Simulation summary

crystal  symmetry  theory  formation energy [eV per atom]  observed
M'-erbium orthotantalate  -  r2SCAN  -3.60  -
cubic AlAgCs2Br6  Fm-3m  HSE06  -1.39  -
Pt2Ag2B  P63/mmc  r2SCAN  -0.13  -
MgSnN2  Pna21  r2SCAN  -0.50  -
monoclinic niobium(IV) oxide  P21/c  optB86b-vdW  -2.71  NbO2 (I41/a): formation enthalpy = -796.2 kJ/mol, or -2.751 eV/atom (298 K)
LiGa2Al  P4/mmm  r2SCAN  -0.15  -
hexagonal TiUPa  P6/mmm  r2SCAN  -0.02  -
tetragonal AlZn2AuPo4  I-42m  r2SCAN+rVV10  -0.17  -
Pt3HfS8  P-3m1  r2SCAN+rVV10  -0.71  -
rhombohedral Ta3Ga2InN8  R-3m  r2SCANh  -0.76  -
L21 Zn2AuAg  -  r2SCAN  -0.15  -
monoclinic CuLiB3N3I2  P2  r2SCAN+rVV10  -1.13  -
tetragonal PbCs2Ge  I41cd  r2SCAN  -0.32  -
Sc3C4  I4/m  r2SCAN  -0.51  -
tetragonal Na4Fe3Ge3O15  P-4  r2SCAN+U  -1.68  -
YbPdSn2  Cmcm  r2SCAN  -0.70  -